DFT results

## LaRhGe2Si in I4mm, #107
DFT (r2SCAN) results
average interband ε₂ between 800 and 2500 nm: 28

## VMoNi6 in Pmm2, #25
DFT (r2SCAN) results
average interband ε₂ between 800 and 2500 nm: 46

## CaZn4Sn3 in P4/mmm
DFT (r2SCAN) results
average interband ε₂ between 800 and 2500 nm: 39

## Ca3Rh8B6 in Fmmm, #69
DFT (r2SCAN) results
average interband ε₂ between 800 and 2500 nm: 25

## Y3Ru3Ga8 in Immm, #71
DFT (r2SCAN) results
average interband ε₂ between 800 and 2500 nm: 40

## KBaHg4 in Imm2
DFT (r2SCAN) results
average interband ε₂ between 800 and 2500 nm: 26

## EuAcS2 in P4/mmm, #123
r2SCAN+rVV10 results
average interband ε₂ between 800 and 2500 nm: 9.3

## NdPdTl in P-62m, #189
DFT (r2SCAN) results
average interband ε₂ between 800 and 2500 nm: 30

## Chevrel phase InMo6Se8 in R-3
DFT (r2SCAN) results
average interband ε₂ between 800 and 2500 nm: 9.1

## PdPt6Cu5 in P2/m, #10
DFT (r2SCAN) results
average interband ε₂ between 800 and 2500 nm: 50

## La2NiRh3As4 in P-4m2, #115
DFT (r2SCAN) results
average interband ε₂ between 800 and 2500 nm: 31

## La3IrPt2Sn3 in P-62m, #189
DFT (r2SCAN) results
average interband ε₂ between 800 and 2500 nm: 16

## Zr2Pd4Al3 in C2/m
DFT (r2SCAN) results
average interband ε₂ between 800 and 2500 nm: 34

## HfZr2Cu3Al3 in Amm2, #38
DFT (r2SCAN) results
average interband ε₂ between 800 and 2500 nm: 42

## ZrRuC in P-62m
DFT (r2SCAN) results
average interband ε₂ between 800 and 2500 nm: 14

## ZrZnIn in Amm2
DFT (r2SCAN) results
average interband ε₂ between 800 and 2500 nm: 33

## Pd5Ga3 in Pbam
DFT (r2SCAN) results
average interband ε₂ between 800 and 2500 nm: 49

## LaPd2Al5 in Immm, #71
DFT (r2SCAN) results
average interband ε₂ between 800 and 2500 nm: 27

## La5In in P-62m, #189
DFT (r2SCAN) results
average interband ε₂ between 800 and 2500 nm: 62

## Cr2CoB2 in P4/mbm, #127
DFT (r2SCAN) results
average interband ε₂ between 800 and 2500 nm: 36

## V2RhAl2 in I4/mmm, #139
DFT (r2SCAN) results
average interband ε₂ between 800 and 2500 nm: 24

## TaWIr2 in P4/mmm, #123
DFT (r2SCAN) results
average interband ε₂ between 800 and 2500 nm: 14

## Y2SbP in R-3m, #166
r2SCAN+rVV10 results
average interband ε₂ between 800 and 2500 nm: 9.5

## BaV2As2 in I4/mmm, #139
DFT (r2SCAN) results
average interband ε₂ between 800 and 2500 nm: 12